HfS3 (space group Cmcm)
functional: HSE06 + spin-orbit coupling
intrinsic thermopower at 900 K with a scattering rate proportional to the density of states: -742 μV K⁻¹

cadmium oxide (space group Fm-3m)
functional: HSE06 + spin-orbit coupling
intrinsic thermopower at 600 K with a scattering rate proportional to the density of states: -661 μV K⁻¹
intrinsic thermopower at 900 K with a scattering rate proportional to the density of states: -414 μV K⁻¹

Cu4Mo5O17 (space group P-1)
functional: r2SCAN + spin-orbit coupling
remark: The undoped crystal's own electrons and holes change the coefficient by 10 μV/K or more up to 10¹⁸ per cm³ at 600 K and up to 10²⁰ at 900 K, and the second set's often at heavier doping and lower temperature too. Those values, of which some even have their sign reversed, hang on the gap, and on giving electrons and holes the same relaxation time. r2SCAN usually makes a gap too narrow. HSE06 gives these bands a gap of 1.66 eV; The holes are so heavy that they may hop rather than move in bands, which the calculation assumes
intrinsic thermopower at 600 K with a scattering rate proportional to the density of states: -251 μV K⁻¹
intrinsic thermopower at 900 K with a scattering rate proportional to the density of states: -206 μV K⁻¹

Ag2MgSiTe4 (space group I-42m)
functional: r2SCAN + spin-orbit coupling
remark: The undoped crystal's own electrons and holes change the coefficient by 10 μV/K or more up to 10¹⁸ per cm³ at 900 K, and the second set's often at heavier doping and lower temperature too. Those values hang on the gap, and on giving electrons and holes the same relaxation time. r2SCAN usually makes a gap too narrow. HSE06 gives these bands a gap of 1.22 eV
intrinsic thermopower at 600 K with a scattering rate proportional to the density of states: -581 μV K⁻¹
intrinsic thermopower at 900 K with a scattering rate proportional to the density of states: -353 μV K⁻¹

TlSe-type InGaSe2 (space group I4/mcm)
functional: r2SCAN + spin-orbit coupling
remark: The undoped crystal's own electrons and holes change the coefficient by 10 μV/K or more up to 10²⁰ per cm³ at 300 K, up to 10²⁰ at 600 K and up to 10²⁰ at 900 K, and the second set's often at heavier doping and lower temperature too. Those values hang on the overlap, and on giving electrons and holes the same relaxation time. r2SCAN can close a real gap. HSE06 gives these bands a gap of 0.10 eV
intrinsic thermopower at 300 K with a scattering rate proportional to the density of states: -58 μV K⁻¹
intrinsic thermopower at 600 K with a scattering rate proportional to the density of states: -57 μV K⁻¹
intrinsic thermopower at 900 K with a scattering rate proportional to the density of states: -61 μV K⁻¹

Bi4O7 (space group P-1)
functional: r2SCAN + spin-orbit coupling
remark: The undoped crystal's own electrons and holes change the coefficient by 10 μV/K or more up to 10¹⁸ per cm³ at 900 K, and the second set's often at heavier doping and lower temperature too. Those values hang on the gap, and on giving electrons and holes the same relaxation time. r2SCAN usually makes a gap too narrow. HSE06 gives these bands a gap of 2.14 eV
intrinsic thermopower at 900 K with a scattering rate proportional to the density of states: -786 μV K⁻¹

BiIrZr (space group F-43m)
functional: HSE06 + spin-orbit coupling
intrinsic thermopower at 600 K with a scattering rate proportional to the density of states: -632 μV K⁻¹
intrinsic thermopower at 900 K with a scattering rate proportional to the density of states: -418 μV K⁻¹

SrBi2O6 (space group P63/mcm)
functional: r2SCAN + spin-orbit coupling
intrinsic thermopower at 900 K with a scattering rate proportional to the density of states: -927 μV K⁻¹